DFT results

With HSEsol, we obtain for a neutral missing Cs atom (VCs) (site 1 of 2) in Cs4CdNi3F12 (R-3m) (40-atom simulation cell) a computed width of the largest electronic gap close to E_F of 3.196 eV, a computed gap between the highest occupied and lowest unoccupied levels of 0.038 eV, a total magnetization of the cell of 13 μ_B and a largest on-site spin moment of 2.099 μ_B.
Calculations on K2ZrF6 (C2/c) with DFT-HSE06 yield a computed width of the largest electronic gap close to E_F of 8.082 eV and a computed gap between the highest occupied and lowest unoccupied levels of 8.082 eV.
Measurements on undoped TiO2 (tetragonal) find a band gap of 3.1 eV. Calculations on substitutional Mg on the Ti site (MgTi) in ramsdellite-type TiO2 (1/8 substitution) with PBE0 yield a computed width of the largest electronic gap close to E_F of 3.324 eV, a computed gap between the highest occupied and lowest unoccupied levels of 3.324 eV, a total magnetization of the cell of 2 μ_B and a largest on-site spin moment of 0.564 μ_B.
With ωB97X, we obtain for FrTl2F7 (Cmmm) a computed width of the largest electronic gap close to E_F of 8.653 eV and a computed gap between the highest occupied and lowest unoccupied levels of 8.653 eV.